Simulation summary

## clean C54-TiSi2(001), C atom (in C4H10Ga; bonded to 3 H and C; one of 2 alike) of reacted GaEt3 (split into C4H10Ga (on Si and Ti) and C2H5 (on Si and Ti)), 0.64 nm⁻² coverage
RPBE ΔSCF on r2SCAN+rVV10 geometries results
remark: its lab check passed, but had no case like this; the thin slab distorts; the surface is metastable, as it has a lower form; other products may be lower
C 1s core-level binding energy (CLBE, Fermi-level reference, aligned to one measured peak): 285.28 eV

## amorphous Si3N4 with 4.3 NH2 and 4.3 NH per nm², reaction N-H* + Ru(cymene)(chd) → N-Ru(cymene)(chd·H)* (Ru(cymene)(chd) = (1,3-cyclohexadiene)(p-cymene)ruthenium) at a full inhibitor layer of acetylacetone (enol) (bound by Hacac + NH2* → C5H7O2* + NH3; 3.4 per nm²), 1.16 nm² cell, gas at 10 Pa
transition-state theory on HSE06-D3(BJ)//r2SCAN+rVV10 results
remark: not checked against measurements; from a constrained structure, not a true saddle; its edge-sharing tetrahedra may be unusually reactive; one patch of a glass that a learned potential made; the final products' energy is unknown; the slab has a lower form; with estimated vibrations
log10 of the net rate per site in s⁻¹ at 150 °C, ignoring competing reactions: -63.8
log10 of the net rate per site in s⁻¹ at 250 °C, ignoring competing reactions: -51.8
log10 of the net rate per site in s⁻¹ at 350 °C, ignoring competing reactions: -43.6

## amorphous form of Ga2O3, Ga atom (bonded to 4 O at 1.83 to 1.87 Å) (the 3rd highest in coupling of 3 such), no defects, quench #4
LAK on r2SCAN geometries results
remark: such values missed their lab check; a learned potential made the glass
⁷¹Ga quadrupolar coupling constant C_Q: 12.2 MHz

## polar orthorhombic ZrO2 (space group 29) with a cation-site Ce fraction of 6.25%, (001) thin film, in-plane biaxial strain 0%, one Zr30Ce2O64 quasirandom supercell, homogeneous ferroelectric switching along the polar/spacer layer-exchange path
DFT (r2SCAN) results
remark: not checked against measurements
ΔEsw (switching barrier): 32.8 meV per formula unit
energy of the switched state relative to the initial state, with the dopant sites unchanged: 0.0 meV per formula unit
Ps along c (ΔP/2): 48.7 μC/cm2

## alpha-quartz silicon dioxide, Li interstitial defect, charge 0, spin 1/2, about C1 symmetry, nucleus: O with 2 Si at 1.61 to 1.75 Å and 1 Li at 1.86 Å, 1.75 Å from the atom with the most spin
hybrid DFT (HSE06) results
remark: this charge is never the stable one; its structure isn't quite that of the measured centre
oxygen-17 hyperfine interaction tensor eigenvalue closest to zero: -10.5 MHz
¹⁷O HFC principal value Aii (second largest in magnitude): -10.8 MHz
¹⁷O A-tensor eigenvalue of largest magnitude: -13.7 MHz
core contribution to the ¹⁷O Fermi contact term: 0.25 MHz

## amorphous InGaZnO4 generated with a cooling rate of 3 K/ps, O atom (bonded to 2 In, 1 Ga and 1 Zn; 3.72 Å from the defect) at interstitial H (charge -1; as H on metal; nearest metals Zn at 1.6 Å, Zn at 1.8 Å, Ga at 3.0 Å, Zn at 3.4 Å and Zn at 3.4 Å)
DFT (r2SCAN) results
remark: such values missed their lab check; a learned potential made the glass; usually not the lowest form at this charge; includes a lasting rearrangement of the glass; the sign means little, as η is near 1
C_Q (e²qQ/h) of ¹⁷O: 3.12 MHz
η (EFG): 0.96

## gaseous triisobutylaluminium (Al(iBu)3), C atom (bonded to 3 H and C; one of 6 alike), one molecule in free space
r2SCAN+rVV10 results
C-H bond distance: 1.09 Å
bond distance R(C–C): 1.53 Å

## the gas-phase reaction [In(OtBu)]2 → 2 In(OtBu)
PBE0-D3(BJ) results
remark: not checked against measurements
enthalpy change of dissociation at 298 K: 141.2 kJ mol⁻¹
entropy change of the reaction at 298 K and 1 bar: 204 J/(mol K)

## bare Ru(0001), reaction Hf(NMe2)4 → C8H23HfN4* + H* (by C-H scission; Hf(NMe2)4 = tetrakis(dimethylamido)hafnium) at a full inhibitor layer of trimethylamine (bound by NMe3 → C3H8N* + ½ H2; 3.2 per nm²), less one molecule per cell,, 1.57 nm² cell
r2SCAN+rVV10 results
C–H distance between the reacting atoms in the transition state: 1.56 Å
H–Ru distance between the reacting atoms in the transition state: 1.68 Å
C–Ru distance between the reacting atoms in the transition state: 2.36 Å

## atomic I on the mixed N/Ti-terminated TiN(100) surface
optB88-vdW//rev-vdW-DF2 results
remark: the same calculation in rev-vdW-DF2 missed its lab check on binding energies
ΔG of adsorption at 200 °C and a pressure of 10 Pa, harmonic adsorbate model: -2.07 eV
ΔG of adsorption at 300 °C and a pressure of 10 Pa, harmonic adsorbate model: -1.87 eV
ΔG of adsorption at 400 °C and a pressure of 10 Pa, harmonic adsorbate model: -1.67 eV

## vapor-phase conversion of SnCl2 and Zn(C2H5)2 into Sn(C2H5)Cl and Zn(C2H5)Cl by exchange of ligands
collision-limit rate theory on PW6B95-D3(BJ)//ωB97X-D3(BJ) results
remark: not checked against measurements; no saddle was found, and the real rate may be far lower
log10 of an upper limit on the rate constant (cm³ molecule⁻¹ s⁻¹) at 100 °C in the high-pressure limit: -9.6
log10 of an upper limit on the rate constant (cm³ molecule⁻¹ s⁻¹) at 200 °C in the high-pressure limit: -9.6
log10 of an upper limit on the rate constant (cm³ molecule⁻¹ s⁻¹) at 300 °C in the high-pressure limit: -9.6
log10 of an upper limit on the rate constant (cm³ molecule⁻¹ s⁻¹) at 400 °C in the high-pressure limit: -9.5

## diamond-cubic Ge (Fd-3m), C on Ge's site next to a vacancy of Ge, net spin 1 μB at charge -1 and 2 μB at charge -2
DD-r2SCAN results
remark: the spin is unsure; depends on the cell's size; from an extrapolated curve; such barriers missed their lab check, and real ones can be far lower
Eb,n (classical, CC diagram, q = -1 before capture): 0.19 eV

## amorphous Ga-Zn oxide (Ga:Zn = 1:1), O atom (bonded to 2 Ga and 1 Zn at 1.87 to 1.92 Å), defect-free, quenched sample 2
LAK on r2SCAN geometries results
remark: such values missed their lab check; a learned potential made the glass
C_Q (e²qQ/h) of ¹⁷O: 4.22 MHz

## pristine Cu(111), band of the bend of CH bonded to two C (mixed with the bend of CH bonded to two C and Cu; bend of NH bonded to C and two Cu; the 2nd highest in wavenumber of 8 such; one mode per cell) at the reacting site after the step aniline → NHPh* + H* (aniline dissociates at a bond to H), 0.9 nm² surface cell
r2SCAN+rVV10 results
remark: the product may have lower forms
fraction of the band's vibrational character from the assigned motion: 39 %

## amorphous In-Zn oxide (In:Zn = 1:3), Zn atom (bonded to 4 O; 2.33 Å from the defect) at interstitial H (charge +1; as a hydroxyl; nearest metals Zn at 2.3 Å, In at 2.7 Å, Zn at 2.7 Å, Zn at 2.8 Å and In at 2.8 Å)
HSE06 on r2SCAN geometries results
remark: such values missed their lab check; a learned potential made the glass
⁶⁷Zn quadrupole coupling constant (C_Q): 27.9 MHz

## tetragonal niobium phosphide (I41md), isolated [100] wire in vacuum, 0.99 nm in diameter,, 16-atom Nb8P8 repeat unit
DFT (r2SCAN) results
remark: magnetic here, unlike the bulk, perhaps spuriously
mean change in bond length after relaxation, relative to the as-cut structure: -1.7 %
maximum transverse internuclear separation d_max in the wire: 8.9 Å

## Si(SiH3)(OH)2-SiH3 + HF2⁻ + NH4⁺ (aqueous Si–Si cleavage, Si cluster model), associative mechanism, 3 additional explicit waters, preformed etchant complex at 1 mol/L
ωB97M-V/C-PCM//B3LYP-D4 results
remark: this method missed its lab check
ΔG‡(25 °C, largest rise from reactants or any earlier minimum): 53.1 kJ mol⁻¹
log10 of the Eyring rate constant per bond (s⁻¹) at 25 °C and 1 M preassociated etchant: 3.5

## NH2NH adsorbed on Mo(110) precovered with 5.3 Br per nm², 1.12 nm² cell
rev-vdW-DF2 results
remark: the layer rearranges into a higher form than its reference, and a lower one may exist
minimum adsorbate–surface N–Mo distance: 2.14 Å
N–H bond length in the adsorbate: 1.03 Å
N-N bond length of the adsorbed species: 1.46 Å

## gaseous GeMeCl, name: chloro(methyl)germanium
binary-encounter-Bethe (BEB) theory on Hartree-Fock orbitals with an ωB97M-V threshold results
remark: not checked against measurements
maximum total electron ionization cross section σ_max: 9.85 Å²
incident electron energy at maximum ionization cross section: 64 eV

## amorphous In-Ga-Zn oxide (In:Ga:Zn = 5:1:3), O atom (bonded to 2 In, 1 Ga and 1 Zn at 1.92 to 2.21 Å), defect-free, quenched sample 4
LAK on r2SCAN geometries results
remark: such values missed their lab check; a learned potential made the glass
C_Q (e²qQ/h) of ¹⁷O: 1.50 MHz

## isolated neutral Cl–Ti atom pair, lowest-energy electronic solution found
scalar-relativistic r2SCAN results
energy of the next electron configuration found above the lowest at 1 Å separation: 0.19 eV
energy of the next electron configuration found above the lowest at 1.1 Å separation: 0.06 eV
energy of the next electron configuration found above the lowest at 1.2 Å separation: 0.52 eV
energy of the next electron configuration found above the lowest at 1.3 Å separation: 0.67 eV
energy of the next electron configuration found above the lowest at 1.4 Å separation: 0.65 eV
energy of the next electron configuration found above the lowest at 1.5 Å separation: 0.50 eV

## the aqueous oxidation of the Ge-Si bond of GeH2(SiH3)-SiH3 (a cluster model of SiGe) by H2O2, 3 further explicit waters, etchant at 1 mol/L, multistep oxidation
LC-ωPBE-D3(BJ)/SMD//B3LYP-D4 results
remark: this method missed its lab check; in ωB97M-V/SMD it lies below a neighboring minimum, so is no barrier from that side
ΔG‡(TS1) relative to separated reactants (Si–O formation + 2 H transfers, 25 °C): 101.1 kJ mol⁻¹

## Ag_3 cluster on bare TaN(100) with a distorted cubic structure of the substrate, lowest-energy isomer identified, without surface reaction
r2SCAN+rVV10 results
remark: this method missed its lab check; the slab's magnetism may be an artefact; a cluster changed between flat and heaped in this method; a soft, vacancy-free slab, unlike the real crystal
island binding energy per atom with respect to well-separated adatoms (> 0 if bound): 0.27 eV
binding energy of one atom to the rest of the adsorbed cluster, relative to an isolated adatom (positive if bound): 0.47 eV
per-atom energy with the bulk metal as zero: 0.88 eV
average binding energy per atom of the supported cluster, free-atom reference (positive = bound): 2.29 eV

## elementary step SiI3CH3* + * → CH3* + SiI3* on tetragonal WSi2(112) with Si termination
harmonic transition-state theory on rev-vdW-DF2 results
remark: this method missed its lab check on barriers; only an estimate, as no saddle converged
log10 of the forward rate constant in s⁻¹ at 200 °C: -0.1
log10 of the forward rate constant in s⁻¹ at 300 °C: 2.4
log10 of the forward rate constant in s⁻¹ at 400 °C: 4.1
log10 of the backward rate constant in site⁻¹ s⁻¹ at 300 °C and unit coverages: -9.4
log₁₀ of the surface reaction probability per collision from the gas phase at 300 °C: -8.6

## rock-salt TaC (Fm-3m), averaged over orientations, single crystal with fully diffuse surfaces
r2SCAN+SOC + a Boltzmann size-effect model results
remark: not checked against measurements; its bulk resistivity comes from a calculation that missed its lab check; the phonons aren't converged
295 K resistivity of a square nanowire, 5 nm × 5 nm cross-section: 35.8 μΩ cm
295 K resistivity of a square nanowire, 10 nm × 10 nm cross-section: 28.6 μΩ cm
295 K resistivity of a square nanowire, 20 nm × 20 nm cross-section: 25.2 μΩ cm
295 K resistivity of a square nanowire, 50 nm × 50 nm cross-section: 23.3 μΩ cm

## amorphous oxide with a metal composition of In:Ga:Zn = 3:1:1, O atom (neighbours Ga at 1.85 Å (which has 4 O), In at 2.09 Å (6 O), In at 2.10 Å (6 O)), no defects, quench #1
HSE06 ΔSCF on r2SCAN geometries results
remark: not checked against measurements; a learned potential made the glass
O 1s XPS binding energy shift vs. the mean over O atoms in the defect-free film: -0.35 eV

## BaRu2Ge2 (Fddd), r2SCAN structure, axes a < b < c
r2SCAN+SOC results
ρλ along the a axis at constant λ: 55.1 ×10⁻¹⁶ Ω m²
ρλ along the b axis at constant λ: 37.2 ×10⁻¹⁶ Ω m²
product of bulk resistivity and electron mean free path for current along c, with constant mean free path: 94.0 ×10⁻¹⁶ Ω m²
resistivity-mean free path product ρλ in the constant-λ approximation (from the orientationally averaged conductivity): 53.9 ×10⁻¹⁶ Ω m²

## Nb_Si defect 4.4 Å beneath the Co/Si-terminated (100) surface of CoSi
RPBE on rescaled rev-vdW-DF2 geometries results
remark: the same calculation in rev-vdW-DF2 missed its lab check on pure metals; the clean slab may be magnetic
substitution energy E_sub (Nb on the Si site, elemental solid reference states): 1.35 eV

## the reaction CH2CN* → CHCN* + H* on Si-terminated CoSi2(111)
harmonic transition-state theory on RPBE//rev-vdW-DF2 results
log10 of the forward rate constant in s⁻¹ at 200 °C: 5.9
log10 of the forward rate constant in s⁻¹ at 300 °C: 7.4
log10 of the forward rate constant in s⁻¹ at 400 °C: 8.4
log10 of the backward rate constant in site⁻¹ s⁻¹ at 300 °C and unit coverages: 7.6

## amorphous TiO2 with 4.1 OH nm⁻² after the reaction O-H* + MoO2Cl2 → O-MoO2Cl* + HCl, reaction MoO2Cl* + H2 → MoHOCl(OH)*, in-plane cell area 1.46 nm², pressure of the gas 10 Pa
transition-state theory on optB88-vdW//r2SCAN+rVV10 results
remark: not checked against measurements; one patch of a glass that a learned potential made; the precursor's own reaction is doubtful; the product can fall back, so it assumes a further step that takes 1 s; with estimated vibrations
log10 of the net rate per site in s⁻¹ at 150 °C, ignoring competing reactions: -17.2
log10 of the net rate per site in s⁻¹ at 250 °C, ignoring competing reactions: -15.2
log10 of the net rate per site in s⁻¹ at 350 °C, ignoring competing reactions: -14.7
log10 of the net rate per site in s⁻¹ at 450 °C, ignoring competing reactions: -14.4

## near-interface N dangling bond back-bonded to three Ga for SiO2 on polar GaN faces, 1.0 Å into the GaN from interface 2, the N face, (000-1), of GaN against SiO2, total charge 0, reaction: N• + H2 → N-H + H
r2SCAN + harmonic transition-state theory results
remark: one path at one site in one model; the products have a lower arrangement; only H's modes are counted; no tunnelling; not checked against measurements
kinetic isotope effect on the reverse rate constant, kH/kD, at 125 °C: 2.1
kinetic isotope effect on the reverse rate constant, kH/kD, at 400 °C: 1.8

## silicon, substitutional Y impurity, charge state -1, off-center Y, free-carrier scattering neglected, defect concentration 1×10²⁰ cm⁻³
r2SCAN + T-matrix and Boltzmann transport results
remark: this method missed its lab check on dopants that give free carriers; rough, as an atom is too loosely held to be harmonic
mean phonon scattering rate at 1 THz due solely to defect-induced IFC changes: 2.5 ns⁻¹
mean phonon scattering rate at 1.5 THz due solely to defect-induced IFC changes: 530 ns⁻¹
mean phonon scattering rate at 2 THz due solely to defect-induced IFC changes: 22 ns⁻¹
mean phonon scattering rate at 3 THz due solely to defect-induced IFC changes: 190 ns⁻¹
mean phonon scattering rate at 4 THz due solely to defect-induced IFC changes: 230 ns⁻¹
mean phonon scattering rate at 6 THz due solely to defect-induced IFC changes: 170 ns⁻¹